r²SCAN run on ZrTi2Ga5 in I4/mmm finished: second-order elastic constant C11 = 199 GPa, second-order elastic constant C12 = 80.3 GPa, second-order elastic constant C13 = 68.9 GPa, second-order elastic constant C33 = 214 GPa, second-order elastic constant C44 = 90.0 GPa, second-order elastic constant C66 = 82.2 GPa